Sc4In3N7 [I4/mmm], ordered I4/mmm structure with 19% unlike-atom pairs
functional: hybrid DFT (HSE06)
heat of formation: -1.1 eV per atom

Mg3MnO4 [Pmmm]
functional: optB86b-vdW
maximum local spin moment: 4.311 Bohr magnetons

Ru5Al2 [R-3m]
functional: PBEsol+DMFT
calculated bandgap energy: 0.0 eV

Zn3Al2S5Se [R3], +3% biaxial strain in the (0001) plane, other dimensions held
functional: DFT (PBEsol)
photon energy at which the absorption coefficient reaches 10 μm⁻¹: 3.319 eV
reflectivity at 589 nm: 21.52 %
n(589 nm): 2.730
extinction coefficient κ (λ = 589 nm): 0.019
n(193 nm): 2.404
extinction coefficient κ (λ = 193 nm): 1.897

RbMgLiTe2 [I-4m2]
functional: WC
calculated bandgap energy: 2.2 eV

P3Cl14Br [I4/m]
functional: hybrid DFT (HSE06)
volume: 28 Å3/atom

In2Ga2BAs5 [R3m]
functional: MACE-MPA-0 (machine-learned potential)
volume: 24 Å3/atom

ScPd2Ga4 [R-3m], +1% uniaxial strain along [11-20]
functional: HSE12s
calculated bandgap energy: 0.0 eV

YbMn2Ga2 [I4/mmm]
functional: DFT (PBEsol)
remark: not the ground state
heat of formation: -0.2 eV per atom

Ru3NiAl6 [Amm2]
functional: PET-OMat-S (machine-learned potential)
lowest zone-center optical phonon frequency (negative if imaginary): 122.1 cm^-1

CsO4Cl [P42/nmc]
functional: DFT-LDA
remark: doubtful: it includes the strain energy of another functional's geometry
heat of formation: -1.0 eV per atom
observed: CsO4Cl (H0_2, Pnma): formation enthalpy -434.4 kJ/mol (298.15 K)

MnPt9Au2 [P4/mmm], +1.5% biaxial strain in the (100) plane, other dimensions held
functional: DFT (r2SCAN)
density of electronic states g(E) within roughly 0.4 eV on either side of the Fermi level: 0.840 states/eV per atom
spin polarization P close to the Fermi level: 1.65 %
maximum local spin moment: 4.171 Bohr magnetons

double perovskite Cs2KInF6
functional: DFT (r2SCAN)
bulk modulus K: 38 GPa

HgB2C8N8 [P-3m1], external pressure of 1.5 GPa
functional: HLE16
calculated direct gap Eg,dir: 5.598 eV

SrBi2O6 [P-31m], +2% uniaxial strain along [11-20]
functional: evGW0@PBEsol
calculated direct gap Eg,dir: 2.916 eV
median optical transition energy E_med: 8.784 eV

La8Cu2Ag [C2/m]
functional: DFT (r2SCAN)
density: 6.616 g/cm3
average nearest-neighbor distance: 2.968 Å
cell length a: 18.87 Å
b: 5.283 Å
c: 7.131 Å
conventional unit-cell parameter β: 108.1 deg

CuTa2O6 [Cmmm]
functional: hybrid DFT (HSE06)
remark: doubtful: it includes the strain energy of another functional's geometry
heat of formation: -2.4 eV per atom

C6Cl2N2S4 [P21/c], external pressure of 8 GPa
functional: r2SCAN+D3(BJ)
lowest zone-center optical phonon frequency (negative if imaginary): 46.14 cm^-1

Li2Si3O7 [Pbcm], -0.8% axial strain in the [100] direction
functional: PET-OMat-S (machine-learned potential)
strain energy Es: 0.215 meV atom⁻¹
longitudinal stress in uniaxial tension (+) or compression (−): -0.688 GPa

Ni2Ge [P-62m]
functional: DFT (r2SCAN)
heat of formation: -0.3 eV per atom
observed: Ni2Ge (Pnma): formation enthalpy -110.1 kJ/mol

MgLa2SiO6 [R-3], biaxial ε∥ = -1.2%, (0001) plane
functional: DFT (r2SCAN)
directional harmonic mean hole mass ⟨1/mh*⟩⁻¹: 1.756 m₀
strain energy Es: 4.168 meV atom⁻¹
mean in-plane stress σ∥ (positive = tensile): -4.818 GPa

C3H6N8 [P-1], external pressure of 4 GPa
functional: r2SCAN+D3(BJ)-ATM
directional harmonic mean hole mass ⟨1/mh*⟩⁻¹: 2.893 m₀

ZrSHCl [R3m]
functional: rev-vdW-DF2
lowest zone-center optical phonon frequency (negative if imaginary): 188.5 cm^-1

KCN5O2 [Cc]
functional: DFT (r2SCAN)
volume: 14 Å3/atom

FeCoNi2 [Pmm2]
functional: MACE-MPA-0 (machine-learned potential)
Voigt–Reuss–Hill shear modulus: 93.00 GPa
Young's modulus (Voigt–Reuss–Hill average): 240.1 GPa
ν (Hill average): 0.291
longitudinal wave speed cL in a polycrystal: 6.061 km s⁻¹
shear sound speed (polycrystalline): 3.290 km s⁻¹
Debye temperature from elastic constants: 488.2 K

ordered YSc1.5Ga0.5N3 [Pm]
functional: DFT (PBEsol)
volume: 12 Å3/atom

ordered In0.25Ga0.75P0.25Sb0.75 [Amm2]
functional: hybrid DFT (HSE06)
calculated direct gap Eg,dir: 0.625 eV
median optical transition energy E_med: 3.865 eV

In5C3N [P63mc]
functional: SevenNet-0 (machine-learned potential)
volume: 17 Å3/atom

Cu2ZnGeTe4 [Ama2], -0.75% axial strain in the [010] direction
functional: DFT (r2SCAN)
maximum first-shell bond length around zinc: 2.661 Å
average transverse strain: 0.205 %

ZnOsPd6 [P4/mmm]
functional: MACE-MPA-0 (machine-learned potential)
volume: 15 Å3/atom

Ti5Al [Cmmm], -0.8% biaxial strain in the (001) plane
functional: DFT (r2SCAN)
cell length a: 4.036 Å
b: 12.17 Å
c: 4.090 Å
density: 4.403 g/cm3
average nearest-neighbor distance: 2.851 Å
minimum first-shell coordination distance d_min of Ti: 2.847 Å

CaMgPd2Si2 [P-3m1]
functional: vdW-DF-C09
remark: doubtful: it includes the strain energy of another functional's geometry
heat of formation: -0.7 eV per atom